First-principles data

monoclinic HfO2 in P21/c, C on O's site next to Ti on Hf's site, charge -1, spin 1/2, on the O site with 4 Hf at a mean 2.20 Å, about C1 symmetry, nucleus: O with 3 Hf at 2.09 to 2.22 Å and 1 Ti at 2.36 Å, 2.64 Å from the atom with the most spin | HSE06 (remark: this charge is never the stable one) | p-projected spin magnetization within the atom's PAW sphere 0.018 electrons